Within r²SCAN+rVV10, the cesium copper niobium telluride Cs₂CuNbTe₄ [No. 70] is found to have a formation energy per atom of -0.82 eV per atom. Within DFT (r2SCAN), the thallium hafnium fluoride Tl₂HfF₆ [No. 160] (remark: without LO-TO splitting) is found to have a highest optical phonon frequency at Γ of 596 1/cm. GeAsS [No. 12] was studied in an independent-particle absorption spectrum (r²SCAN+D4, shifted to HSE06's gap), where its photon energy at which the absorption coefficient reaches 1 μm⁻¹ equals 1.08 eV, its electronic contribution to the relative permittivity at the independent-particle level equals 8.80, its independent-particle birefringence Δn in the long-wavelength limit equals 0.450, its zero-frequency IPA refractive index n(0) equals 2.97 and its theoretical optical absorption edge minus bandgap equals 0.14 eV. the scandium osmium carbide Sc₃OsC₄ [No. 71] was studied in DFT (r2SCAN), where its magnetic moment per atom equals 0.00 Bohr magnetons per atom.